We ran r2SCAN on the (001) surface of YSc3O6 (P21/m) (ending in O over ScO) and found that its scalar surface stress ½ Tr f (positive if tensile) is -0.8 N/m.

When a (010)-oriented orthorhombic ordered W0.5Mo0.5 surface (Cmmm) (WMo termination above WMo) is calculated with r2SCAN, the scalar surface stress ½ Tr f (positive if tensile) is 3.8 N/m.

When a (100)-oriented tetragonal SrPd2GaAl surface (P4/nmm) (SrPd2GaAl termination above SrPd2GaAl) is calculated with r2SCAN, the scalar surface stress ½ Tr f (positive if tensile) is 0.7 N/m.

We ran r2SCAN on a (10-11)-oriented hexagonal Zr5Al3C surface (P6_3/mcm) (half a layer of ZrAl termination above ZrAl and Zr) and found that its scalar surface stress ½ Tr f (positive if tensile) is 1.0 N/m.

We ran r2SCAN+rVV10 on a (001)-oriented triclinic Nd2(C2O4)3·6H2O surface (P-1) (H termination above CO) (remark: 4f levels left out) and found that its scalar surface stress ½ Tr f (positive if tensile) is 0.2 N/m.

We ran r2SCAN on a (11-20)-oriented rhombohedral Ba7Al(BO3)6 surface (R-3) (half a layer of O termination above Ba) and found that its scalar surface stress ½ Tr f (positive if tensile) is 0.0 N/m.

When the (011) surface of Ba3CaSi2 (Ibam) (ending in Si over Ba) is calculated with r2SCAN, the scalar surface stress ½ Tr f (positive if tensile) is 0.2 N/m.

We ran r2SCAN on the (001) surface of Sc2PdCu (P4/mmm) (ending in half a plane of Pd over Sc) and found that its scalar surface stress ½ Tr f (positive if tensile) is 0.4 N/m.

When a (21-30)-oriented wurtzite ZnS surface (ZnS termination above ZnS) is calculated with r2SCAN, the scalar surface stress ½ Tr f (positive if tensile) is 0.1 N/m.

We ran r2SCAN on the (131) surface of SrMg4Ga2 (Cmmm) (ending in Ga over 2 Mg) and found that its scalar surface stress ½ Tr f (positive if tensile) is 0.5 N/m.

When the (010) surface of CdZn2O3 (Cc) (ending in CdZnO over O) is calculated with r2SCAN, the scalar surface stress ½ Tr f (positive if tensile) is -0.6 N/m.

We ran r2SCAN on a (110)-oriented cubic DyPtSb surface (F-43m) (DyPtSb termination above DyPtSb) (remark: 4f levels left out) and found that its scalar surface stress ½ Tr f (positive if tensile) is 1.3 N/m.